Simulation summary

| Formula | Space group | Functional | Result |
|---|---|---|---|
| YTaCo2 | #123 | DFT (r2SCAN) | D(E_F) with spin-orbit interaction 0.45 per eV per atom; cohesive energy per atom with spin-orbit coupling (SOC) 5.35 eV atom⁻¹ |
| Ba3AlSn2O9 | #164 | DFT (r2SCAN) | D(E_F) with spin-orbit interaction 0.41 per eV per atom |